First-principles data

According to PBE0-D3(BJ)/SMD//B3LYP-D4, the aqueous cleavage of the Si-N bond of Si(NH2)2(OH)-NH2 (a cluster model of silicon nitride) by HF with H3O⁺ (3 further explicit waters, etchant at 1 mol/L, its parts already together, associative path) (remark: this method missed its lab check; the change with temperature is unreliable; another path, with a much lower barrier, may be taken instead; ωB97M-V's Si-N barriers are far below those from measured etch rates) has a log10 of the Eyring rate per bond in s⁻¹ (80 °C, 1 mol/L of preassociated etchant) of 5.7.
According to PBE0-D3(BJ)/SMD//B3LYP-D4, Si–Si scission by aqueous HF/CH3COOH in SiH(SiH3)2-SiH3 (Si cluster model) (3 further explicit waters, etchant at 1 mol/L, its parts already together, associative path) (remark: this method missed its lab check; the change with temperature is unreliable) has a log10 of the Eyring rate per bond in s⁻¹ (80 °C, 1 mol/L of preassociated etchant) of -7.9.
According to ωB97M-V/C-PCM//B3LYP-D4, the cleavage by aqueous HF of the Ti–N bond in a Ti(OH)3-NHTi(OH)3 cluster modeling the oxidized surface of titanium nitride (3 further explicit waters, etchant at 1 mol/L, a path on which the metal first binds the new group) (remark: this method missed its lab check; the change with temperature is unreliable; the metal has fewer neighbors than in many solids, so may react far more easily than its film; the metal may hold too few waters; ωB97M-V's barriers on metals are below measured ones; forms with a further bridge, which can be much lower, were left out) has a log10 of the Eyring rate per bond in s⁻¹ (80 °C, 1 mol/L of etchant) of 11.1.
At the LC-ωPBE-D3(BJ)/SMD//B3LYP-D4 level, the Hf-O hydrolysis step in acidic wet etching of HfO2 (modeled by the Hf(OH)2F-OHf(OH)3 cluster) with aqueous H3O⁺ (3 further explicit waters, etchant at 1 mol/L, hydrolysis) (remark: this method missed its lab check; the change with temperature is unreliable; the metal has fewer neighbors than in many solids, so may react far more easily than its film; the metal may hold too few waters; ωB97M-V's barriers on metals are below measured ones; forms with a further bridge, which can be much lower, were left out) shows a log10 of the Eyring rate per bond in s⁻¹ (80 °C, 1 mol/L of etchant) of 3.1 and a log10 of the Eyring rate per bond in s⁻¹ (160 °C, 1 mol/L of etchant) of 4.6.
At the r2SCAN-D4/SMD//B3LYP-D4 level, the [Ga(OH)3-OSi(OH)3]⁻ + OH⁻ reaction (Ga–O bond cleavage, aqueous, cluster model of Ga silicate) (3 further explicit waters, etchant at 1 mol/L, hydrolysis) (remark: this method missed its lab check; the change with temperature is unreliable; continuum solvation is poor at so high a charge; the metal has fewer neighbors than in many solids, so may react far more easily than its film; the metal may hold too few waters; ωB97M-V's barriers on metals are below measured ones; forms with a further bridge, which can be much lower, were left out) shows a log10 of the Eyring rate per bond in s⁻¹ (80 °C, 1 mol/L of etchant) of 7.3.
At the r2SCAN-D4/SMD//B3LYP-D4 level, the reaction in which peracetic acid oxidizes the Si–Ge bond of the SiGe model cluster SiF3–GeH3 in water (3 further explicit waters, etchant at 1 mol/L, multistep oxidation) (remark: this method missed its lab check; the change with temperature is unreliable; ωB97M-V's barriers for Ge and SiGe are far above those from measured etch rates) shows a log10 of the Eyring rate per bond in s⁻¹ (80 °C, 1 mol/L of etchant) of 7.4.
At the PBE0-D3(BJ)/SMD//B3LYP-D4 level, the breaking of the Y-O bond in a cluster model of Y2O3, Y(OH)F(H2O)-OY(OH)2(H2O), on reaction with HF2⁻ in the aqueous phase (3 further explicit waters, etchant at 1 mol/L, a path on which the metal first binds the new group) (remark: this method missed its lab check; the change with temperature is unreliable; rough, as its top isn't a saddle; the metal has fewer neighbors than in many solids, so may react far more easily than its film; the metal may hold too few waters; ωB97M-V's barriers on metals are below measured ones; forms with a further bridge, which can be much lower, were left out) shows a log10 of the Eyring rate per bond in s⁻¹ (80 °C, 1 mol/L of etchant) of 7.9.
According to DLPNO-CCSD(T)/CBS//B3LYP-D4 plus ωB97M-V/SMD solvation, the aqueous Si(CH2SiH3)(OH)2-CH2SiH3 + OH⁻ reaction (Si-C bond broken, SiC or SiCO cluster model) (3 further explicit waters, etchant at 1 mol/L, associative path) (remark: this method missed its lab check; the change with temperature is unreliable) has a log10 of the Eyring rate per bond in s⁻¹ (80 °C, 1 mol/L of etchant) of -4.2.
According to ωB97M-V/C-PCM//B3LYP-D4, the aqueous cleavage of the P-O bond of PO(OH)2-OSi(OH)3 (a cluster model of phosphosilicate glass) by water (helped by H3PO4) (3 further explicit waters, etchant at 1 mol/L, associative path) (remark: this method missed its lab check; the change with temperature is unreliable) has a log10 of the Eyring rate per bond in s⁻¹ (80 °C, 1 mol/L of etchant) of -3.6 and a log10 of the Eyring rate per bond in s⁻¹ (160 °C, 1 mol/L of etchant) of -2.7.
At the PBE0-D3(BJ)/SMD//B3LYP-D4 level, the aqueous oxidation of the Si-Ge bond of Si(GeH3)(OH)2-GeH3 (a cluster model of SiGe) by peracetic acid with HF (3 further explicit waters, etchant at 1 mol/L, its parts already together, multistep oxidation) (remark: this method missed its lab check; the change with temperature is unreliable; ωB97M-V's barriers for Ge and SiGe are far above those from measured etch rates) shows a log10 of the Eyring rate per bond in s⁻¹ (80 °C, 1 mol/L of preassociated etchant) of 0.8.
According to PBE0-D3(BJ)/SMD//B3LYP-D4, the aqueous oxidation of the Si-C bond of Si(OSiH3)3-CH3 (a cluster model of a low-k organosilicate) by HO2⁻ (3 further explicit waters, etchant at 1 mol/L, multistep oxidation) (remark: this method missed its lab check; the change with temperature is unreliable) has a log10 of the Eyring rate per bond in s⁻¹ (80 °C, 1 mol/L of etchant) of -3.9.
At the PBE0-D3(BJ)/SMD//B3LYP-D4 level, the rupture of the Ge–H bond in GeH2(GeH3)-H (a cluster representing germanium) on reaction with OH⁻ in aqueous medium (3 further explicit waters, etchant at 1 mol/L, direct path with no adduct) (remark: this method missed its lab check; the change with temperature is unreliable; rough, as its top isn't a saddle; ωB97M-V's barriers for Ge and SiGe are far above those from measured etch rates) shows a log10 of the Eyring rate per bond in s⁻¹ (80 °C, 1 mol/L of etchant) of -7.8.
According to r2SCAN-D4/SMD//B3LYP-D4, the aqueous cleavage of the Sn-O bond of Sn(OH)3-OIn(OH)2(H2O) (a cluster model of an oxide of In, Ga, Zn or Sn, such as IGZO or ITO) by H2O2 (keeping its O-O bond) (3 further explicit waters, etchant at 1 mol/L, a path on which the metal first binds the new group) (remark: this method missed its lab check; the change with temperature is unreliable; the metal has fewer neighbors than in many solids, so may react far more easily than its film; the metal may hold too few waters; ωB97M-V's barriers on metals are below measured ones; forms with a further bridge, which can be much lower, were left out) has a log10 of the Eyring rate per bond in s⁻¹ (80 °C, 1 mol/L of etchant) of 6.4.
According to PBE0-D3(BJ)/SMD//B3LYP-D4, acid hydrolysis of the Sn–N bond by aqueous H3O⁺ in the Sn(OH)3-NHSn(OH)3 cluster model of an oxidized tin nitride surface (3 further explicit waters, etchant at 1 mol/L, hydrolysis) (remark: this method missed its lab check; the change with temperature is unreliable; rough, as its top isn't a saddle; the metal has fewer neighbors than in many solids, so may react far more easily than its film; the metal may hold too few waters; ωB97M-V's barriers on metals are below measured ones; forms with a further bridge, which can be much lower, were left out) has a log10 of the Eyring rate per bond in s⁻¹ (80 °C, 1 mol/L of etchant) of 5.1 and a log10 of the Eyring rate per bond in s⁻¹ (160 °C, 1 mol/L of etchant) of 6.7.
At the r2SCAN-D4/SMD//B3LYP-D4 level, the attack of aqueous HCl that severs the Zn–O bond of Zn(OH)(H2O)2–OIn(OH)2(H2O) (a molecular model of indium, gallium, zinc or tin oxides such as IGZO or ITO) (3 further explicit waters, etchant at 1 mol/L, its parts already together, a path on which the metal first binds the new group) (remark: this method missed its lab check; the change with temperature is unreliable; the metal has fewer neighbors than in many solids, so may react far more easily than its film; the metal may hold too few waters; ωB97M-V's barriers on metals are below measured ones; forms with a further bridge, which can be much lower, were left out) shows a log10 of the Eyring rate per bond in s⁻¹ (80 °C, 1 mol/L of preassociated etchant) of 8.7.
At the PBE0-D3(BJ)/SMD//B3LYP-D4 level, the breaking of the Ga-As bond in a cluster model of GaAs, Ga(OH)2(H2O)-AsH2, on reaction with OH⁻ in the aqueous phase (no further explicit waters, etchant at 1 mol/L, hydrolysis) (remark: this method missed its lab check; the change with temperature is unreliable; the metal has fewer neighbors than in many solids, so may react far more easily than its film; the metal may hold too few waters; with so few waters the separated reactants lie too high, so the etchant seems too reactive; ωB97M-V's barriers on metals are below measured ones) shows a log10 of the Eyring rate per bond in s⁻¹ (80 °C, 1 mol/L of etchant) of -0.7.
According to ωB97M-V/C-PCM//B3LYP-D4, the aqueous cleavage of the Si-N bond of Si(NH2)3-NHSi(OH)3 (a cluster model of silicon nitride) by F⁻ (3 further explicit waters, etchant at 1 mol/L, associative path) (remark: this method missed its lab check; the change with temperature is unreliable; ωB97M-V's Si-N barriers are far below those from measured etch rates) has a log10 of the Eyring rate per bond in s⁻¹ (80 °C, 1 mol/L of etchant) of 2.9.